Simulation summary

r²SCAN gives a random alloy of Y0.933Ni0.067N in Fm-3m a mean nearest neighbour distances (Y–N) of 2.43 Å and a mean nearest neighbour distances (Ni–N) of 2.43 Å.
r2SCAN+rVV10 predicts that a random alloy of CdₓFe₁₋ₓSe (x = 0.625) in #186 has a mean nearest neighbour distances (Cd–Se) of 2.64 Å and a mean nearest neighbour distances (Fe–Se) of 2.46 Å.